First-principles data

substitutional N on the O site plus added H near the a-SiO2/a-InGaZnO4 heterointerface (interface model 2) (1.5 Å into the a-InGaZnO4 from interface 1) was studied in HSE06 (remark: one site in one model; the passivant doesn't stay bonded at the defect; includes a wider rearrangement of the stack; an unsure charge correction; this method missed its lab check), where its +5/0 trap level above the valence band edge of amorphous InGaZnO4 equals 1.62 eV. Within r²SCAN, O interstitial near the amorphous HfO2/amorphous InGaZnO4 interface (depth 0.8 Å in a-HfO2 from interface 2, q = 0: 1 Hf, 1 In and 1 O neighbours, q = -2: 3 Hf and 1 In neighbours) (remark: one site in one model; not converged with the cell's size; the same calculation in HSE06 missed its lab check) is found to have a 0/-2 trap level above the valence band edge of amorphous InGaZnO4 of 1.27 eV. Within HSE06, nitrogen on the oxygen site with added hydrogen near the interface of a-Al2O3 on a-InGaZnO4 (6.6 Å into the a-InGaZnO4 from interface 2) (remark: one site in one model; one charge is only metastable; the glass itself may hold the carrier; the passivant doesn't stay bonded at the defect; includes a wider rearrangement of the stack; an unsure charge correction; its depth differs with its charge; this method missed its lab check) is found to have a +6/+5 trap level above the valence band edge of amorphous InGaZnO4 of 3.46 eV.